First-principles data

[HSE] α-GaN, defect pair of a Ca-on-Ga substitution and a Li-on-Ga substitution, charge -2, spin 1/2, about Cs symmetry, nucleus: N with 3 Ga at 1.88 to 1.89 Å and 1 Li at 2.00 Å, 3.11 Å from the atom with the most spin, mean of 2 alike: nitrogen-14 hyperfine interaction tensor eigenvalue closest to zero = 1.25 MHz, ¹⁴N A-tensor eigenvalue of intermediate magnitude = 1.29 MHz, largest-magnitude principal component of the nitrogen-14 hyperfine interaction = 4.79 MHz, core contribution to A_iso(¹⁴N) = -1.00 MHz
[r2SCAN on HSE06 geometries] wurtzite AlN [P6_3mc, #186], Mo-on-Al substitution, charge 0, spin 1/2, about Cs symmetry, nucleus: Al with 4 N at 1.87 to 1.89 Å, 3.19 Å from the atom with the most spin, mean of 2 alike (remark: the ground state is unsure; the isotropic part lacks core polarization): isotropic ²⁷Al HFCC = 11.4 MHz, ²⁷Al dipolar hyperfine coupling b (A∥ = a_iso + 2b) = 0.87 MHz
[HSE06+D3(BJ)] interstitially incorporated O close to where an amorphous Al2O3 film meets a single layer of MoS2, 2.1 Å into amorphous Al2O3 from interface 1, bonded to 1 Al + 1 O at charge +2 and to 2 Al + 1 H at charge -2 (remark: one site in one model; the defect moves or rebonds away from this site; this method missed its lab check): U_eff = E(q+1) + E(q−1) − 2E(q) at q = -1 = -1.18 eV
[ωB97M-V/SMD//B3LYP-D4] oxidative attack of peracetic acid on the Si–Ge bond of Si(OH)F2–GeH3 (a cluster mimicking SiGe) in aqueous medium, 3 extra explicit H2O, [etchant] = 1 M, multistep oxidation pathway (remark: this method missed its lab check): Eel(reactant complex) − Eel(separated reactants) = -34.6 kJ mol⁻¹, TS1 electronic energy relative to infinitely separated reactants (Si-O bond forming, H transferring) = -12.3 kJ mol⁻¹, electronic energy of INT (adduct) relative to infinitely separated reactants = -33.6 kJ mol⁻¹, electronic energy of transition state 2 with respect to the isolated reactants, Ge-O formation, Si-Ge cleavage and O-O cleavage = -2.2 kJ mol⁻¹, electronic energy ΔE of the product complex referenced to the free reactants = -525.0 kJ mol⁻¹
[GGA-PBEsol] amorphous HfO2 with 6.7 OH per nm², band of the O-H stretch of hydrogen-bonded OH bonded to two Hf (the lower in wavenumber of 2 such; one mode per cell) at the reacting site after the step O-H* + O-HfCl3* → (O)2HfCl2* + HCl (earlier: HfCl4 binds at O-H and loses Cl as HCl), 1.2 nm² cell (remark: not checked against measurements; one small patch, and a learned potential made the glass; the product may have lower forms): integrated IR absorption intensity per cell, polarised along the surface normal = 34 km/mol
[r2SCAN+rVV10] initially bare Si(111)-(2×2) adatom–rest-atom surface after adsorption of 3.9 HBr per nm², reaction HBr(g) → HBr(surface, split or whole), 1.53 nm² surface cell (remark: this method missed its lab check on metals; a rebuilt layer, which a real surface needn't reach): mean ΔE_rxn from zero up to this coverage = -2.81 eV, interval-averaged reaction energy (coverage from 2.0/nm² to the current coverage) = -2.65 eV
[RPBE on rescaled r2SCAN geometries] TaSi2 [P6_222, #180], isolated 0.78 nm thick (10-11) slab, 20-layer slab, Si-terminated on both sides, outermost Si–Si interlayer spacing 0.67 Å before relaxation, transport along [1-210] at 300 K (remark: not checked against measurements): width-normalised Sharvin conductance GSh/W = 1.94 G₀/nm, ballistic conductance per unit area = 0.191 ×10¹⁵ S/m², conductance per unit cross section relative to bulk in the ballistic limit = 0.518, relative conductivity σ/σ_bulk (constant-τ approximation, same τ for both) = 0.211
[r²SCAN] BN [F-43m, #216], defect pair of a Mg-on-B substitution and a N vacancy, charge state +2: average net Bader charge of 3 boron atoms at a distance of 2.2 Å from the defect centre = 2.13 e, average net Bader charge of 3 nitrogen atoms at a distance of 2.3 Å from the defect centre = -2.21 e, average net Bader charge of 6 nitrogen atoms at a distance of 2.6 Å from the defect centre = -2.19 e, average net Bader charge of 3 nitrogen atoms at a distance of 3.0 Å from the defect centre = -2.19 e
[r2SCAN on r2SCAN+rVV10 geometries] amorphous SrTiO3, reaction Ti-O + H2 → Ti-H + H-O of one molecule with one Ti-O bond, at the bond with the lowest transition state found (remark: barely checked against measurements; a learned potential made the glass; probably about 0.2 eV too low, to judge by coupled cluster on molecules; the search is unsure in glasses with a metal; reducing the cations instead may be far more favourable; the attacked bond doesn't fully break; includes the molecule's move from another atom, where it may react more easily): energy barrier relative to the most stable pre-reaction complex at the bond = 0.43 eV
[optB88-vdW on rev-vdW-DF2 geometries] unfunctionalized NiAl(110), ordered monolayer of the thiol C11H22S (R-SH → RS* + ½ H2, R = undec-10-enyl), 1-molecule cell, 4.33 molecules/nm² (remark: this kind of calculation missed its lab check; such changes were mostly too negative; noisy by about 0.05 eV): work function shift relative to the uncoated surface = -0.94 eV
[binary-encounter-Bethe (BEB) theory on G0W0 levels//ωB97X-D3(BJ)] gaseous SOI2, name: diiodooxosulfur (remark: not checked against measurements): rate coefficient for ionization by electron impact (Maxwell–Boltzmann distribution, k_BT_e = 2 eV) = 6.7e-16 m³/s, rate coefficient for ionization by electron impact (Maxwell–Boltzmann distribution, k_BT_e = 3 eV) = 4.9e-15 m³/s, rate coefficient for ionization by electron impact (Maxwell–Boltzmann distribution, k_BT_e = 5 eV) = 2.8e-14 m³/s, rate coefficient for ionization by electron impact (Maxwell–Boltzmann distribution, k_BT_e = 10 eV) = 1.3e-13 m³/s
[r²SCAN] a-In-Ga-O (cation ratio In:Ga = 1:5), O atom (bonded to 3 Ga; 2.94 Å from the defect) at an O vacancy holding one H (charge +1; as H on metal; the missing O was bonded to 3 Ga; nearest metals Ga at 1.9 Å, Ga at 2.2 Å, Ga at 2.5 Å, Ga at 3.4 Å and Ga at 3.4 Å) (remark: not checked against measurements; a learned potential made the glass; includes a lasting rearrangement of the glass; without the cell's charged background, about 0.2 eV higher per unit of positive charge; with the core hole its sign may differ): initial-state chemical shift of the O 1s binding energy from its mean in the defect-free film = 0.00 eV, initial-state ΔBE(O 1s) vs. the same atom without the defect = 0.12 eV
[LC-ωPBE-D3(BJ)/SMD//B3LYP-D4] cleavage of the Mo–O bond by the oxygen atom of NH2OH in a MoO2(OH)-OMoO2OH cluster representing MoO3 in water, 3 additional explicit water molecules, 1 M etchant, pathway in which the metal first binds the incoming group (remark: this method missed its lab check; the change with temperature is unreliable; the metal has fewer neighbors than in many solids, so may react far more easily than its film; the metal may hold too few waters; ωB97M-V's barriers on metals are below measured ones; forms with a further bridge, which can be much lower, were left out): log10 of the pseudo-first-order Eyring rate constant per bond in s⁻¹ at 80 °C and 1 mol/L etchant = 7.5
[DD-PBE0 on r2SCAN geometries] Rh atom dissolved interstitially in amorphous Y2Si2O7, Fermi level at the middle of the band gap (remark: not checked against measurements; a learned potential made the glass): ground-state charge state = 1 e
[r²SCAN] CuAl2 [I4/mcm, #140], W_Al-O_i pair, θ structure, 96-site cell, d = 3.59 Å, 1 host atom neighbouring both, O with 4 Al neighbours: change in total relaxation volume on association of the two defects = 0.7 Å3, largest displacement among the host lattice atoms = 0.41 Å, minimum W-Al distance = 2.53 Å, distance of the tungsten atom from its nominal lattice position = 0.51 Å, minimum O-Al distance = 1.91 Å
[GGA-PBEsol] bare m-ZrO2(-111), band of the umbrella of CH3 bonded to Si (3 modes per cell) at the reacting site after the step SiMe3(NMe2) → SiMe3* + NMe2*, cell area 1.3 nm² (remark: not checked against measurements; the product may have lower forms; rough, from few k-points): in-plane infrared intensity Ix + Iy per cell = 100 km/mol
[transition-state theory with Eckart tunneling on r2SCAN-D4//ωB97X-D3(BJ)] gas-phase reaction Ti(N(CH3)2)4 + SiH3NHSiH3 → Ti(N(SiH3)2)(N(CH3)2)3 + HN(CH3)2, second reactant: a molecular model of an imide bridge; surface modeled: silicon nitride (remark: not checked against measurements; one step's saddle wasn't found in DFT): log10 of the bimolecular rate constant in cm³/(molecule·s) at 100 °C (high-pressure limit) = -20.4, log10 of the bimolecular rate constant in cm³/(molecule·s) at 200 °C (high-pressure limit) = -19.5, log10 of the bimolecular rate constant in cm³/(molecule·s) at 300 °C (high-pressure limit) = -18.8, log10 of the bimolecular rate constant in cm³/(molecule·s) at 400 °C (high-pressure limit) = -18.4
[B3LYP-D4/C-PCM] first transition state in the aqueous cleavage of the Si-O bond of Si(OSiH3)3-OSiH3 (a cluster model of SiO2) by HF with HCl, 3 further explicit waters, etchant at 1 mol/L, its parts already together, associative path; at this point: Si-F forms and 2 H transfers: Si–O distance to the leaving group = 1.718 Å, magnitude of the unstable-mode frequency = 182 cm⁻¹, bond-forming Si–F distance = 2.118 Å, forming bond–leaving group bond angle = 179 °
[RPBE on r2SCAN geometries] HfC [Fm-3m, #225], vacancy-assisted Ge migration, C-site species + V_C pair, chemical-potential range cut off by elemental precipitation or spontaneous vacancies, stability against other compounds not imposed (remark: the same calculation in r2SCAN missed its lab check; diffusion in real samples may be far faster): activation energy of diffusion with equilibrium vacancies, Hf-rich = 3.12 eV, activation energy of diffusion with equilibrium vacancies, C-rich = 4.24 eV
[RPBE on r2SCAN geometries] Mo3Si [Pm-3n, #223], vacancy-assisted Fe migration, Mo-site substitutional–vacancy pair, vacancy also on the Mo site (remark: the same calculation in r2SCAN missed its lab check; an upper bound): diffusion activation energy at constant vacancy concentration = 2.00 eV
[LAK with a full core hole on r2SCAN geometries] a-InGaZnO (In:Ga:Zn = 1:4:1), O atom (neighbours Zn at 1.97 Å (which has 4 O), Zn at 2.00 Å (5 O), Ga at 2.06 Å (5 O), In at 2.25 Å (5 O)), defect-free, quenched sample 6, rearranged to a lower-energy structure, broadened by 1 eV, energy axis aligned to the experimental ZnO peak (remark: not checked against measurements; a learned potential made the glass): O K-edge absorption cross section at the 1st of 2 peaks = 1.21 Mb, absolute height of the 2nd of 2 peaks in the oxygen K-edge absorption spectrum = 0.71 Mb
[HISS] V_O defect in the interface region of Al2SiO5 on GaN(0001), 2.6 Å inside the a-Al2SiO5 layer, measured from interface 1 with the Ga-face (0001) of GaN, site bonded to 2 Si atoms (remark: one site in one model; a metastable level in HSE06; includes a wider rearrangement of the stack; not converged with the cell's size; a lower structure may be missing; the same calculation in HSE06 missed its lab check): thermodynamic charge-state transition energy (+2/+1) from the valence band top of GaN = 2.90 eV
[r2SCAN+rVV10 with HSE06 band edges + a hydrogenic model with r2SCAN's band mass] Al4Sb3As [P-43m, #215], Te-on-As substitution, ordered phase of the alloy, optimal growth conditions for incorporation, chemical potentials of -0.88 eV (Te) and -1.22 eV (As) relative to their elemental references (remark: not checked against measurements): E_form at the VBM (q = 0) = 0.63 eV
[harmonic transition-state theory on RPBE//rev-vdW-DF2] dissociation of adsorbed SiH3Cl into adsorbed SiH2Cl and H on the I-covered, Si-terminated NbSi2(10-12) surface (5.2 I nm⁻²), surface cell area 1.53 nm² (remark: the saddle has no imaginary mode on a rigid slab; the layer rearranges into a higher form than its reference, and a lower one may exist; getting through the layer probably has a higher barrier; the reactant is unbound in this method, so this means little): log10(k1/s⁻¹), forward step, T = 200 °C = 9.3, log10(k1/s⁻¹), forward step, T = 300 °C = 9.6, log10(k1/s⁻¹), forward step, T = 400 °C = 9.8